DFT results

rhombohedral InAlO$_2$ (space group R$\bar{3}$m), vanadium interstitial / r2SCAN / lattice volume expansion due to a single vanadium interstitial 31.9 Å³ / M$_{tot}$(host cell + one V atom) − M$_{tot}$(host cell) 1.1 μB